Simulation summary

Crystal, Symmetry, System, Theory, Result
In5Co2Zr2Hf2, "P2/m, No. 10", "neutral native zirconium interstitial (Zr_{i}), 33 atoms/cell", SG4, density of states within about 0.4 eV of the Fermi energy 0.568 states/eV per atom
Al3NAsSb, Cm, "neutral N vacancy (site 1 of 2), 36-atom cell", GGA-PBEsol, density of states within about 0.4 eV of the Fermi energy 0.195 states/eV per atom
Zr2TiIn, P4/mmm, -, HSE06, density of states within about 0.4 eV of the Fermi energy 0.795 states/eV per atom
AuZr3Hf3Sb2, "P31m, No. 157", "arsenic-on-antimony substitution (As_{Sb}), 1 of 6 replaced", MS0, density of states within about 0.4 eV of the Fermi energy 0.628 states/eV per atom
Ge3Sb2Se2Te4, Cm, "neutral Ge vacancy (site 1 of 3), 33-atom cell", rVV10, density of states within about 0.4 eV of the Fermi energy 0.342 states/eV per atom
Ba4As, "R-3m, No. 166", -, HSE06, density of states within about 0.4 eV of the Fermi energy 0.867 states/eV per atom
V2CS, "R-3m, No. 166", "neutral vacancy on the vanadium sublattice (v_{V}), 28 atoms/cell", r2SCAN+D3(BJ), density of states within about 0.4 eV of the Fermi energy 0.574 states/eV per atom
Pt3Mo, "P63/mmc, No. 194", -, HSE06, density of states within about 0.4 eV of the Fermi energy 0.475 states/eV per atom
γ-CuTi-type AgTi, -, -, vdW-DF-cx, density of states within about 0.4 eV of the Fermi energy 0.604 states/eV per atom
AuNb2C, "R-3m, No. 166", "neutral vacancy on the niobium sublattice (V_{Nb}), 28 atoms/cell", r2SCAN+SOC, density of states within about 0.4 eV of the Fermi energy 0.474 states/eV per atom
Fe2CuS3, "Pnma, No. 62", "neutral hydrogen interstitial defect (H_{i}), 24 atoms/cell", AM05, density of states within about 0.4 eV of the Fermi energy 0.688 states/eV per atom; net spin magnetisation per cell 0.016 μ_B; largest local magnetic moment (spin contribution) 0.047 μ_B
AgAu2Pd6, "C2/m, No. 12", -, r2SCAN+SOC, density of states within about 0.4 eV of the Fermi energy 1.145 states/eV per atom